Calculated properties

Ga$_{2}$AuLa in R-3m, No. 166
functional: r2SCAN
remark: without LO-TO splitting
highest-frequency Γ mode without LO–TO splitting: 178 cm⁻¹

HgCd3S2Te2 in P3m1
functional: r2SCAN+SOC
formation energy: -0.54 eV atom⁻¹

Zr$_{2}$HfTi in Cmmm, No. 65
functional: HSE12s
mean density of states in a window of roughly ±0.2 eV centred on E$_{F}$: 1.204 states/eV per atom
average band velocity magnitude at E$_{F}$: 4.513 10⁵ m/s

SrC2 in C2/m
functional: evGW0@PBEsol
calculated energy gap: 4.40 eV

AuSr$_{2}$P in R-3m, No. 166
functional: PBEsol
formation energy: -0.83 eV atom⁻¹

PbZnAg$_{2}$Te$_{4}$ in I-42m, No. 121, at 4 GPa
functional: MACE-MPA-0 (machine-learned potential)
V/N: 31.1 A^3/atom

Pt$_{10}$WCr in I4/mmm, No. 139
functional: HISS
calculated energy gap: 0.00 eV

Zr$_{3}$HfO in Pm-3m, No. 221
functional: BEEF-vdW
remark: without LO-TO splitting
highest-frequency Γ mode without LO–TO splitting: 444 cm⁻¹